{"formula": "Ir2Ga", "sg": "P2/m", "case": "(112) surface", "xc": "r2SCAN", "surface energy [J/m2]": 1.82}
{"formula": "Y3Fe3Sc2O12 (yttrium iron scandium oxide)", "sg": "Ia-3d", "case": "(211) slab", "xc": "r2SCAN+U", "remark": "may be polar", "surface energy [J/m2]": 1.65}
{"formula": "LiScHf4Zr15O39", "sg": "P1", "case": "(001) slab", "xc": "r2SCAN", "remark": "may be polar", "surface energy [J/m2]": 1.34}
{"formula": "InGa3N4 (indium gallium nitride)", "sg": "Pmn2_1", "case": "(010) slab", "xc": "r2SCAN", "surface energy [J/m2]": 1.68}
{"formula": "NaFePt2 intermetallic", "sg": "Pnma", "case": "(010) slab", "xc": "r2SCAN", "surface energy [J/m2]": 1.06}
{"formula": "Li3Ta8Ir8Al3Sn5", "sg": "Pmm2", "case": "(010) slab", "xc": "PBEsol", "remark": "may be polar", "surface energy [J/m2]": 2.22}
{"formula": "AgIn2AlSb2Te2", "sg": "P-4m2", "case": "(001) slab", "xc": "r2SCAN+rVV10", "surface energy [J/m2]": 0.30}
{"formula": "HgZr4N3", "sg": "R3m", "case": "(01-12) surface", "xc": "r2SCAN", "surface energy [J/m2]": 1.74}